DFT (PBE) run on AlBiLa2O6 [#123] finished: ρ_calc = 7.008 g/cm3, average nearest-neighbor distance = 2.137 Å, lattice parameter a = 4.211 Å, c-axis lattice parameter = 8.148 Å, mean bond length between the Bi site and its 6 nearest neighbours = 2.169 Å